ωB97M-V//r2SCAN+rVV10 predicts that atomic O adsorbed on bare α-quartz SiO2(0001), closed by siloxane bridges (surface coverage 0.70 /nm²) (remark: not checked against measurements) has an adsorption energy (negative if bound) of -0.08 eV and an adsorption energy (against half a free O2 molecule) of 2.60 eV.